Pt5In, (010) slab, ≈12 Å thick, Pt → Cu substitution at the outermost Pt sites / BLYP / work function 3.47 eV
ordered In0.6Al0.3Ga0.1P0.4As0.6 (space group Pm) / PBE0 / calculated band gap 1.83 eV
Zr2TiRh3 (space group Immm), point defect Rh(i)^×, 36-atom cell, chemical potentials of the pure elements / r2SCAN+rVV10 (remark: doubtful: it includes the strain energy of another functional's geometry) / formation energy 2.65 eV
La6TiNbBi10 (space group P-31m) / PET-OMat-S (machine-learned potential) / bulk modulus 53 GPa
SnSiGe2 (space group Pmc21), Al substituting for Sn (site 2 of 2), 1 in 8 / r2SCAN / lattice constant a 4.072 Å / lattice constant b 8.237 Å / lattice constant c 11.67 Å / mean distance from the doped site to its 4 nearest neighbours 2.455 Å / change in volume per atom -1.390 %
Pt3TeS5, 2D sheet / HSE06 / lattice constant a 3.588 Å / lattice constant b 18.66 Å / height between the outermost atoms 2.865 Å
VGa2 (space group Fddd) / PBEsol / density of states within about 0.4 eV of the Fermi level 0.790 states/eV per atom
Sc6AgTe2 (space group P-62m), (10-10) slab, 13.5 Å thick layer / r2SCAN+rVV10 / density of states within about 0.2 eV of the Fermi level 1.188 states/eV per atom